crystal, symmetry, theory, remark, energy relative to the P213 structure [meV/atom]
alpha-quartz silica, P3221, revPBE, -, 13.73
hexagonal iron monosilicide, P63/mmc, DFT (LDA), doubtful: it includes the strain energy of another functional's geometry, 906.7
cubic ruthenium monosilicide, F-43m, DFT (PBEsol), -, 1073
cubic cobalt monosilicide, F-43m, DFT (LDA), doubtful: it includes the strain energy of another functional's geometry, 1119